DFT results

According to RPBE, an isolated Cr adatom on Fe(100) (remark: functionals disagree on its spin) has a shortest distance to an Fe atom at the transition state of the lowest-barrier hop of 2.21 Å, a transition-state height above the clean surface's topmost atom, for the lowest-barrier hop of 1.16 Å, a net Bader charge at the saddle point of the lowest-energy hopping path of 0.31 e and an unsigned Hirshfeld spin moment of the adatom in the transition state for the easiest hop of 3.45 μ_B.